First-principles data

Compound, System, Theory, Remark, Result
hydroxylated anatase TiO2(001) surface with a terminal OH density of 4.7 nm⁻², "reaction O-H* + O-Ti(OMe)3* → (O)2Ti(OMe)2* + MeOH (later ligand exchange; following O-H* + Ti(OMe)4 → O-Ti(OMe)3* + MeOH; the grafted Ti is bonded to one O and one OH of the surface), in-plane supercell area 1.28 nm²", r²SCAN+rVV10, not checked against measurements; may be largely strain; other bonds change too, reaction energy (to the separated products) 1.16 eV; desorption energy of the gaseous product 0.53 eV
reaction cyclo[C(CHCH2)CCCHCH]* → cyclo[C(CHCH)CCCHCH]* + H* on Al-terminated NiAl(100), -, r²SCAN+rVV10//rev-vdW-DF2, not checked against measurements, reaction energy (each species adsorbed separately) -0.12 eV
the reaction HCHO* → HCO* + H* on Ir(111) precovered with 2.9 PF3 per nm², 1.03 nm² cell, r²SCAN+rVV10//rev-vdW-DF2, not checked against measurements, reaction energy (each species adsorbed separately) -0.68 eV
"H/Ge(001)-(2×1), H-covered everywhere but the reaction site", "reaction CH3* + H* → CH4(g) (recombinative desorption) at facing atoms of two dimer rows (Ge-CH3 and Sn-H), in-plane supercell area 2.56 nm²", rev-vdW-DF2//r²SCAN+rVV10, not checked against measurements, "reaction energy (to the separated products) 0.83 eV; reaction energy (to the adsorbed products, before desorption) 0.70 eV; desorption energy of the gaseous product 0.13 eV"
bare (110)-oriented GaAs substrate, "etch step (*As)2(*AsCl)GaCl → the surface without it + GaCl(g) (GaCl leaving; once the site has reacted with 1 Cl2), A_cell = 1.35 nm²", HSE06-D3(BJ)//r²SCAN+rVV10, not checked against measurements, reaction energy (to the separated products) 2.90 eV; desorption energy of the gaseous product 1.22 eV
reaction Hf(N(CH3)2)3Cp(NH)* + H* → Hf(N(CH3)2)2Cp(NH)* + HN(CH3)2* on Hf/N-terminated HfN(100), -, optB88-vdW//rev-vdW-DF2, this method puts whole depositions too far uphill, reaction energy (each species adsorbed separately) 0.25 eV
the reaction MoF5* + SiCl3* → MoF4* + SiCl3F* on Si-terminated Mo5Si3(110), -, optB88-vdW//rev-vdW-DF2, this method puts whole depositions too far uphill, reaction energy (each species adsorbed separately) 0.46 eV
scission of surface-bound Mo(C6H6)2 into surface-bound Mo(C6H6) and C6H6 on Mo(110) predosed with O to 11.4 atoms/nm², slab cell with a surface area of 1.75 nm², optB88-vdW//rev-vdW-DF2, "this method puts whole depositions too far uphill; includes a transfer of charge that depends on the cell, and is probably overstated; the layer rearranges into a higher form than its reference, and a lower one may exist; the layer has a lower arrangement that the search missed", reaction energy (each species adsorbed separately) -0.79 eV